DFT results

A substitutional nitrogen impurity complexed with a substitutional gold impurity in diamond cubic Si in Fd-3m, no. 227 (spin-polarized, total moment 2 μB at charge state 0 and 1 μB at charge state -1) was studied in HSE06 (remark: the spin is unsure; from an extrapolated curve; such barriers missed their lab check, and real ones can be far lower), where its electron capture barrier Eb (classical, CCD, initial charge state q = 0) equals 0.13 eV and its classical hole capture barrier at charge -1 from the configuration coordinate diagram equals 0.52 eV.

Within HSE06 on r2SCAN geometries, an O atom (bonded to 1 Ga and 3 Zn; 3.56 Å from the defect) at an O vacancy holding one H (charge +1; as H on metal; the missing O was bonded to 1 Ga and 3 Zn; nearest metals Ga at 1.9 Å, Zn at 2.0 Å, Zn at 2.5 Å, Zn at 2.6 Å and Zn at 3.5 Å) in gallium zinc oxide (amorphous, 1 Ga per 2 Zn) (remark: such values missed their lab check; a learned potential made the glass; the sign means little, as η is near 1) is found to have an oxygen-17 quadrupolar coupling C_Q of -2.69 MHz.

Within PBEsol on HSE06 geometries, Sr on Al's site in wurtzite AlN in P63mc (charge +1, spin 1, about Cs symmetry, nucleus: N with 4 Al at 1.86 to 1.91 Å, 2.77 Å from the atom with the most spin, mean of 2 alike) is found to have an isotropic hyperfine parameter A_iso of ¹⁴N of 1.26 MHz, a dipolar hyperfine coupling T of ¹⁴N (A∥ = A_iso + 2T) of 1.77 MHz, a quadrupolar coupling constant CQ for nitrogen-14 of -0.08 MHz and a Voronoi atomic spin population ρ of 0.067 electrons.

Within RPBE on rescaled rev-vdW-DF2 geometries, Nb substituting for one Ir atom at a depth of 0.8 Å in Si-terminated IrSi(011) (cell edges b₀ < a₀ < c₀) (remark: the same calculation in rev-vdW-DF2 missed its lab check on pure metals) is found to have an E_f(Nb_Ir) with respect to solid Nb and Ir of 0.97 eV and an energy of the impurity at this site relative to the same kind of site 3.5 Å deep (negative means more stable here) of 0.25 eV.

Within r2SCAN+rVV10, the band of the twist of CH2 bonded to C and N (mixed with the rock of CH3 bonded to C; wag of CH2 bonded to C and N; 6 modes per cell) at the reacting site after the step O-H* + Hf(NEt2)4 → O-Hf(NEt2)3* + HNEt2 on hydroxylated α-cristobalite SiO2(101) (single silanols, 4.9 OH/nm²) (1.6 nm² per periodic cell) (remark: the product may have lower forms) is found to have a contribution of the assigned motion to the band of 65 %.

An O atom (bonded to 2 In and 2 Zn; 3.42 Å from the defect) at an O vacancy holding one H (charge +1; as H on metal; the missing O was bonded to 3 In; nearest metals In at 2.0 Å, In at 2.3 Å, In at 2.4 Å, In at 3.1 Å and In at 3.2 Å) in amorphous In-Zn oxide (In:Zn = 2:1) was studied in r²SCAN (remark: not checked against measurements; a learned potential made the glass; the structure isn't a minimum in HSE06; without the cell's charged background, about 0.2 eV higher per unit of positive charge; with the core hole its sign may differ), where its initial-state ΔBE(O 1s) vs. the O mean in the defect-free film equals 0.70 eV and its O 1s binding energy shift without final-state effects, relative to the same atom in the absence of the defect equals 0.07 eV.

Within r2SCAN+rVV10, B diffusion in bulk Rh (remark: the same calculation in r2SCAN missed its lab check) is found to have an E(substitutional B) − E(most stable B state there) of 1.28 eV and a relative energy of interstitial B, referenced to the most stable B state there of 0.00 eV.

A niobium-for-zinc substitution in zinc-blende ZnS (each chemical potential set to the energy per atom of the pure element) was studied in r2SCAN with HSE06 band edges (remark: not checked against measurements), where its ΔHf (EF = E_VBM + Eg/2) equals 1.39 eV and its lowest-formation-energy charge state at midgap equals 1 e.